The (010) surface of Al2AsSb (space group R-3m) (7.6 Å film) was studied in DFT-r2SCAN, where its density of electronic states g(E) within roughly 0.2 eV on either side of the Fermi level equals 0.397 states/eV per atom. Within BEEF-vdW, a (10$\bar{1}$1)-oriented film of GaIn$_2$Sr$_4$ (slab thickness of about 14 Å, indexed in the ordered cell, Sr atoms nearest the surface replaced with La) is found to have a density of electronic states g(E) within roughly 0.2 eV on either side of the Fermi level of 0.928 states/eV per atom. Ti$_2$Ge (space group #140) was studied in DFT (LDA), where its density of electronic states g(E) within roughly 0.2 eV on either side of the Fermi level equals 0.549 states/eV per atom. Bi$_2$SnCd (space group #122) was studied in DFT-r2SCAN, where its density of electronic states g(E) within roughly 0.2 eV on either side of the Fermi level equals 0.055 states/eV per atom. Within DFT-PBEsol, the (001) surface plane of Ni$_4$Pt$_5$ (space group #12) (slab thickness = 15.1 Å) is found to have a density of electronic states g(E) within roughly 0.2 eV on either side of the Fermi level of 1.642 states/eV per atom, a spin polarization near the Fermi level of -43.17 % and a maximum local spin moment of 0.709 μ_B. Within r²SCAN+SOC, the (010) surface plane of PtLaMg$_2$ (space group #63) (slab thickness = 10.3 Å) is found to have a density of electronic states g(E) within roughly 0.2 eV on either side of the Fermi level of 0.608 states/eV per atom. The (0001) surface plane of Cu$_3$Si (space group #194) (slab thickness = 6.1 Å) was studied in r²SCAN+D4 (remark: doubtful), where its density of electronic states g(E) within roughly 0.2 eV on either side of the Fermi level equals 0.329 states/eV per atom. The (001) surface plane of Ir$_4$YGe$_6$ (space group #121) (slab thickness = 8.9 Å) was studied in DFT-PBEsol, where its density of electronic states g(E) within roughly 0.2 eV on either side of the Fermi level equals 0.377 states/eV per atom.